Calculated properties

At the r²SCAN+rVV10 on rev-vdW-DF2 geometries level, an ordered monolayer of the phosphonic acid C12H27O3P (R-PO(OH)2 → RPO3H* + ½ H2, R = dodecyl) on Rh(111) (clean surface) (remark: not checked against measurements; a small difference, which magnifies errors) shows a grafting energy per additional molecule between grafting densities of 4.02 and 4.60 nm⁻² (negative = favourable) of -2.6 eV.
At the r²SCAN molecular dynamics level, one impact of a neutral 25 eV Kr atom on amorphous SiO2 with 1.4 free OH per nm² (incident along the normal, aimed at a point 0.1 Å from the highest Si atom, on a line that passes 1.28 Å from O at the top and 1.96 Å from H 0.1 Å above the top, slab at 0 K, depths below the host's highest atom, negative above it) (remark: the total energy wasn't well conserved; one trajectory, not a mean; a learned potential made the glass) shows a slab KE at t = 405.5 fs of 6.78 eV.
At the HSE06 on r²SCAN+rVV10 geometries level, HfS2 (P-3m1) with P on 5.56% of the S sites (1.7×10²¹ cm⁻³) (bulk layered crystal, periodic array of neutral dopants, at the undoped r2SCAN+rVV10 lattice, no spin-orbit coupling) (remark: not checked against measurements; the valence band edge is ill-defined) shows an energy of the lowest minority-spin VBM-derived level relative to the undoped VBM of -0.281 eV, a VBM spectral weight in the lowest of its split levels (minority spin) of 24 %, an energy shift on doping of the second-lowest component of the split valence band maximum in the minority-spin channel of -0.114 eV, a minority-spin spectral weight of the second-lowest VBM sublevel of 35 %, a doping-induced energy shift of the third-lowest VBM-derived level, minority spin of 1.048 eV and a minority-spin spectral-weight fraction of the third-lowest VBM-derived level of 36 %.
According to r²SCAN-D4/SMD//B3LYP-D4, the aqueous cleavage of the Si-Ge bond of Si(OH)2-Ge on an edge of a ten-atom cage cut from silicon and capped with H, as on a (100) face, with Si elsewhere (a cluster model of SiGe) by F⁻ (3 further explicit waters, etchant at 1 mol/L, associative path) (remark: this method missed its lab check) has a Gibbs energy ΔG of the post-reactive complex relative to the reactants at infinite separation (25 °C) of -52.5 kJ mol⁻¹.
At the r²SCAN+rVV10 level, the reaction NMe2* + H* → HNMe2 (ligand's removal by adsorbed hydrogen; following HNMe2 → NMe2* + H*) on Co(0001) surface, no adsorbates or surface termination groups (0.84 nm² surface cell) shows a zero-point correction to the activation barrier of -0.02 eV and a ZPE correction to the reaction energy, with separated products as the final state of 0.14 eV.
At the RPBE//r²SCAN+rVV10 level, the etch step HBr(g) → Br (on 1 Al) + H (on 1 O) (HBr splitting its H-Br bond, starting over Al and O) on Al2O3(1-102) (α phase) with a hydroxylated surface of 4.1 terminal and 4.1 bridging OH per square nanometre (1.22 nm² surface cell) (remark: not checked against measurements) shows a product energy relative to the separated reactants of -0.92 eV.
According to HSE06 band edges on the r²SCAN+rVV10 line-up, a shorted capacitor of polar (Pca21) HfO2 (111) between Ru(0001) electrodes (6 cation planes thick, hcp Ru strained to fit the film, abrupt single-domain model, polarization counted from cubic fluorite, with 1/2 O removed and 1/2 N added for each outermost cation at its top interface, polarized away from the top interface) (remark: this method missed its lab check) has a φBn at the interface where P points from the electrode into the film of 2.44 eV, an electron barrier Φe at the interface with positive bound polarization charge of 2.76 eV, a hole SBH at the interface on the tail side of the polarization vector of 3.68 eV and a p-type Schottky barrier with polarisation pointing towards the interface of 3.37 eV.
At the r2SCAN level, an In atom (with a share of the trapped electrons; neighbours O at 2.09, 2.16 and 2.19 Å; nearest metal Zn at 2.71 Å; 2.82 Å from the defect) at an O vacancy holding one H (charge -1; as H on metal; the missing O was bonded to 1 Ga and 3 Zn; nearest metals Zn at 1.7 Å, Ga at 2.1 Å, Zn at 2.5 Å, Zn at 2.8 Å and In at 2.8 Å) in a-InGaZnO (In:Ga:Zn = 2:1:2) (remark: a learned potential made the glass; it may ionize in a larger cell; metals trap two of the electrons, and in HSE06 such forms are almost never as stable as charge +1) shows an increase in s-electron count within the atomic sphere relative to the same atom without the defect of 0.18.
At the PBE0-D3(BJ)/SMD//B3LYP-D4 level, the aqueous cleavage of the Si-O bond of SiF3-OSi(OH)3 (a cluster model of SiO2) by acid hydrolysis with H3O⁺ (6 further explicit waters, etchant at 1 mol/L, associative path) (remark: this method missed its lab check; probably too high, as the hydronium must stay beside the bond) shows an overall free-energy barrier ΔG‡ (25 °C, largest climb from the reactants or any earlier minimum) of 43.3 kJ mol⁻¹ and a log10 of the per-bond transition state theory rate in s⁻¹ at 25 °C in 1 M etchant of 5.2.
At the TASK on r²SCAN+rVV10 geometries level, a metal-ferroelectric-metal stack of (111)-oriented Pca2_1 Hf0.5Zr0.5O2 and Rh(111) electrodes at zero bias (6 cation planes thick, ordered alloy, fcc Rh strained to fit the film, abrupt single-domain model, polarization counted from cubic fluorite, with 1/2 N added for each outermost cation at its top interface, polarized toward the top interface) (remark: not checked against measurements) shows an out-of-plane electric field in the film (negative when opposite to the polarization) of 1.7 MV/cm.
According to HSE06, a defect pair of a N atom occupying an As lattice site and a Ga vacancy defect (N_As–Vac_Ga) in gallium(III) arsenide (lowest formation energy configuration for each q) (remark: the spin is unsure) has a formation energy change ΔE_form at the VBM for defect charge -1 and a -1.5% hydrostatic change in cell volume of -220 meV, a formation energy change ΔE_form at the VBM for defect charge -1 and a +1.5% hydrostatic change in cell volume of 193 meV, a change in defect formation energy at -2% biaxial strain in the (001) plane, most favorable orientation, charge state -1, Fermi level at the VBM of -483 meV, a change in defect formation energy at +2% biaxial strain in the (001) plane, most favorable orientation, charge state -1, Fermi level at the VBM of 95 meV, a change in defect formation energy at -1% strain under uniaxial stress along [110] for charge state -1, most favorable orientation, Fermi level at the VBM of -202 meV and a change in defect formation energy at +1% strain under uniaxial stress along [110] for charge state -1, most favorable orientation, Fermi level at the VBM of -15 meV.
At the RPBE ΔSCF on r²SCAN+rVV10 geometries level, a Cl atom (bonded to Ge) of intact adsorbed GeCl4 on bare NiSi(010), in the setting Pnma, whose b is the shortest axis (coverage 0.89 per nm²) (remark: not checked against measurements; the thin slab distorts; the surface is metastable, as it has a lower form; partly dissociated, with a bond stretched by over 18%; at best metastable, as a reacted form is lower; a charge-transfer final state, so the main line may lie higher) shows a ΔBE(Cl 2p3/2) vs. Cl bonded to Ge in GeCl4(g) (adsorbate-free surface work function Φ added) of -3.22 eV.
At the TASK on r²SCAN geometries level, rutile-phase GeO2 (space group P42/mnm) with 2.08% of the O atoms replaced by Cl (1.5×10²¹ cm⁻³) (without spin-orbit coupling, periodic arrangement of neutral dopant atoms, undoped bulk r2SCAN cell dimensions) (remark: not checked against measurements) shows a carrier group velocity at the Fermi surface divided by that of the pristine host band, corrected for the array's zone folding of 0.99, a Bloch spectral weight of the unfolded band at the Fermi level EF of 91 %, a fraction of the band's weight on chlorine at the Fermi surface of 2.2 % and a projected weight of the undoped band on the atom to be replaced, at the Fermi surface of 0.9 %.
According to binary-encounter-Bethe (BEB) theory on G0W0 levels//ωB97X-D3(BJ), gaseous AlCl3(PMe3) (name: trichloro(trimethylphosphine)aluminium) (remark: this method missed its lab check) has a maximum total electron-impact ionization cross section of 26.0 Å².
At the harmonic transition-state theory on optB88-vdW//rev-vdW-DF2 level, the decomposition of adsorbed TaI5 to adsorbed TaI4 and adsorbed I on aluminum-terminated Al3Ta(110) with 17.2 preadsorbed aluminum atoms per square nanometer (surface cell area 1.4 nm²) (remark: the same calculation in rev-vdW-DF2 missed its lab check on clean surfaces' barriers; the surface itself rearranges; may be too fast, as any rise to the separated fragments isn't counted) shows a log10(kf/s⁻¹) at 200 °C of 9.8, a log10(kf/s⁻¹) at 300 °C of 10.2 and a log10(kf/s⁻¹) at 400 °C of 10.5.
At the r²SCAN+rVV10//rev-vdW-DF2 level, the Al(CH3)3* → Al(CH3)2* + CH3* step on a mixed Al/Rh-terminated RhAl(110) slab carrying 11.9 co-adsorbed F per nm² (surface cell area 1.01 nm²) (remark: the same calculation in rev-vdW-DF2 missed its lab check on clean surfaces' barriers; the layer has a lower arrangement that the search missed; the saddle has no imaginary mode on a rigid slab; the surface itself rearranges; counts from the reactant's rearranged layer; may include a further rebuilding of the surface) shows an apparent activation energy relative to the gas-phase reactant of -2.23 eV.
At the r2SCAN level, (Sc,W)-codoped HfO2 in the non-polar Pbcn phase, with Sc on 6.25% and W on 3.12% of cation sites (fully relaxed Hf29Sc2WO64 supercell, one special quasi-random structure) (remark: not checked against measurements) shows a smallest pseudocubic lattice constant of 4.894 Å, an intermediate pseudocubic lattice parameter of 5.217 Å and a longest pseudocubic lattice constant of 5.737 Å.
At the LAK on r²SCAN geometries level, a Zn atom (bonded to 5 O at 2.01 to 2.36 Å) in a-InGaZnO (In:Ga:Zn = 1:3:6) (melt-quench model no. 5, without defects) (remark: such values missed their lab check; a learned potential made the glass) shows a nuclear quadrupole coupling constant C_Q of ⁶⁷Zn of 16.9 MHz.
According to B3LYP-D4/C-PCM, aqueous silicon–hydrogen bond oxidation in the SiH(SiH3)(OH)–H cluster model of Si with H2O2 as the oxidizer (explicit solvation by 3 extra waters, 1 molar etchant, oxidation in more than one elementary step) (remark: this method missed its lab check) has a ΔG at 25 °C from the lower to the upper of the two points defining the ωB97M-V barrier of 110.3 kJ mol⁻¹.
According to r2SCAN, an O atom (bonded to 3 In; to 4 In without the defect; 3.24 Å from the defect) at an O vacancy with one H 3.6 Å away (charge -1; as H on metal; the missing O was bonded to 3 In and 1 Ga; the metals nearest to the vacant site are Ga at 1.3 Å, In at 1.7 Å, In at 2.6 Å, In at 2.6 Å and In at 3.7 Å) in a-In-Ga-O (cation ratio In:Ga = 3:1) (remark: such values missed their lab check; a learned potential made the glass; metals trap two of the electrons, and in HSE06 such forms are almost never as stable as charge +1) has a ¹⁷O quadrupolar coupling constant C_Q of 5.42 MHz and an asymmetry parameter η of the electric field gradient tensor of 0.63.
According to r2SCAN, an O atom (bonded to 2 Ga and 1 Zn; 3.52 Å from the defect) at interstitial H (charge -1; as H on metal; nearest metals Zn at 1.7 Å, Ga at 1.8 Å, In at 2.6 Å, Ga at 3.0 Å and Zn at 3.0 Å) in amorphous In-Ga-Zn oxide (In:Ga:Zn = 2:1:3) (remark: such values missed their lab check; a learned potential made the glass; usually not the lowest form at this charge) has a ¹⁷O quadrupolar coupling constant C_Q of 3.95 MHz and an asymmetry parameter η of the electric field gradient tensor of 0.86.
According to DD-PBE0 on HSE06 geometries, a defect pair of an Al atom occupying a Hf lattice site and a Ta atom occupying a Hf lattice site (Al_Hf–Ta_Hf) in ordered Hf0.5Zr0.5O2 in Pc, no. 7 (polar orthorhombic phase, Hf and Zr in alternate (001) planes, charge +1, spin 1/2, about C1 symmetry, nucleus: O with 1 Al at 1.95 Å, 1 Zr at 2.37 Å and 1 Hf at 2.47 Å, with the most spin) has an isotropic ¹⁷O hyperfine constant A_iso of -44.0 MHz, an anisotropic part b of the ¹⁷O hyperfine interaction (A∥ = a_iso + 2b) of -117 MHz, a ¹⁷O quadrupolar coupling constant CQ of -12.5 MHz and an atomic spin population (Voronoi partitioning) of 0.768 electrons.
According to r²SCAN on HSE06 geometries, a defect pair of an Y atom occupying a Hf lattice site and Li in an interstitial position (Y_Hf–Li_i) in m-hafnium dioxide (charge +1, spin 1/2, about C1 symmetry, nucleus: Hf with 7 O at 2.03 to 2.23 Å, 2.23 Å from the atom with the most spin) (remark: a lower, rearranged state exists) has an atomic spin population (Voronoi partitioning) of -0.011 electrons.
At the r2SCAN level, the recoil ejection of H from the surface of (111) face of silicon with every top atom singly terminated by hydrogen and a subsequent HCl loading of 5.2 nm⁻² (H coordinated to 1 Si of the surface, topmost atom 2.27 Å higher, H kicked straight out along the normal, lateral cell area 1.15 nm², 0 K) (remark: this method missed its lab check on differences between elements' cohesive energies) shows a rigid dissociation energy for loss of neutral H (no atoms relaxed) of 3.70 eV.